With r2SCAN+rVV10, we obtain for CdBaSbP in P4/nmm a formation energy from the elements of -0.78 eV/atom.
With DFT-r2SCAN, we obtain for PdFeP6 in C2/m a formation energy from the elements of -0.38 eV/atom.
Calculations on BaBr2F in C2/m with r2SCAN+rVV10 yield a formation energy from the elements of -2.58 eV/atom.
Calculations on BaSrNH in R3m with r2SCAN+rVV10 yield a formation energy from the elements of -0.75 eV/atom.
With DFT-PBEsol, we obtain for Ir2CaSi2 in I4/mmm a formation energy from the elements of -0.96 eV/atom.
Calculations on Mn2Cs3GeCl9 in P63/mmc with r2SCAN+rVV10 yield a formation energy from the elements of -1.87 eV/atom.
Calculations on Cr2ScKO8 in P-3 with DFT-r2SCAN yield a formation energy from the elements of -2.37 eV/atom.
Calculations on calcite CaCO3 with DFT-HSE06 yield a formation energy from the elements of -2.35 eV/atom. When it is measured, the formation enthalpy is -1206.9 kJ/mol, or -2.5018 eV/atom (calcite, 298 K).
With DFT-r2SCAN, we obtain for InY2Ge2 in P4/mbm a formation energy from the elements of -0.81 eV/atom.
Calculations on YFe2Al10 in Cmcm with DFT-PBEsol yield a formation energy from the elements of -0.36 eV/atom.
With rev-vdW-DF2, we obtain for InSCl in R3m a formation energy from the elements of -0.89 eV/atom.
Calculations on SrAu2GaSi in P4/nmm with DFT-r2SCAN yield a formation energy from the elements of -0.52 eV/atom.
With DFT-r2SCAN, we obtain for BiCa in P63/mmc (spin polarization neglected) a formation energy from the elements of -0.94 eV/atom.
With DFT-r2SCAN, we obtain for Be2CaP2 in P-3m1 a formation energy from the elements of -0.86 eV/atom.
Calculations on NiK2P in P-6m2 with r2SCAN+rVV10 yield a formation energy from the elements of -0.34 eV/atom.
Calculations on Y2O2Se in P-3m1 with DFT-r2SCAN yield a formation energy from the elements of -3.42 eV/atom.
Calculations on Ga2PbS4 in I-4 with DFT-r2SCAN yield a formation energy from the elements of -0.77 eV/atom.
With DFT-r2SCAN, we obtain for PbAg2SiS4 in Ama2 a formation energy from the elements of -0.54 eV/atom.
Calculations on Hf2Te4O11Cl2 in P-1 with r2SCAN+rVV10 yield a formation energy from the elements of -1.98 eV/atom.
With DFT-r2SCAN, we obtain for CdMg2Sr in Cmcm a formation energy from the elements of -0.19 eV/atom.
Calculations on Sn6HfBa7O21 in R-3 with DFT-HSE06 yield a formation energy from the elements of -2.43 eV/atom.
Calculations on NaHgCl in P4/nmm with r2SCAN+rVV10 yield a formation energy from the elements of -1.28 eV/atom.
Calculations on In2Mg3P4 in P-3m1 with DFT-r2SCAN yield a formation energy from the elements of -0.48 eV/atom.
Calculations on Hg2BOF3 in Pm with r2SCAN+rVV10 yield a formation energy from the elements of -1.99 eV/atom.